Task: estimate the PET-OMat-S (machine-learned potential) result for LaNi₄Ag [#216] (remark: without LO-TO splitting).
Answer: highest-frequency Γ mode without LO–TO splitting 259 cm⁻¹

Task: estimate the MACE-MPA-0 (machine-learned potential) result for Ta₄CoCu₃Al₄ [#38] (remark: without LO-TO splitting).
Answer: highest-frequency Γ mode without LO–TO splitting 469 cm⁻¹